Simulation summary

Compound; Method; Remark; Activation barrier from the adsorbed reactant [eV]
the reaction Hf(CH3O)(MeCp)2(NH3)* → Hf(CH3OH)(MeCp)2(NH2)* on Hf/N-terminated HfN(100); RPBE//rev-vdW-DF2; "the path's real top is probably higher; only an estimate, as no saddle converged"; 0.89